Calculated properties

Formula, Space group, Case, Functional, Remark, Result
hcp Pd, P63/mmc, -, PBE, without LO-TO splitting, highest zone-center phonon frequency 206 cm-1
magnesium metasilicate ilmenite, -, "under biaxial strain of +3% in the (0001) plane, other dimensions fixed", r²SCAN, -, mean distance to the nearest neighbour 1.847 Å; shortest distance from Mg to its first shell of neighbours 2.036 Å; longest distance from Mg to its first shell of neighbours 2.213 Å
InScY2N4, Cccm, -, LDA, -, hole mass (harmonic mean over directions) 0.392 m_e
Zn6S5Se, P3m1, -, PW91, -, mean electron effective mass 0.16 m_e
Li2TaNbO6, R-3, -2% biaxial strain in the (0001) plane, PBEsol, -, volume 10.3 Å³/atom
CsKNiF6, F-43m, -, PBEsol, without LO-TO splitting, highest zone-center phonon frequency 632 cm-1
BeGeCTe, I212121, [100] axis strained uniaxially by -2.4%, PBEsol+D3(BJ), -, density of states within about 0.2 eV of the Fermi level 0.147 states/eV per atom
Zn2BeSSe2, P3m1, -, PET-OMat-S (machine-learned potential), -, elastic constant C44 29.17 GPa; Poisson's ratio (Hill average) 0.287; longitudinal speed of sound in a polycrystal 4.887 km/s; transverse speed of sound in a polycrystal 2.668 km/s; elastic Debye temperature 323.8 K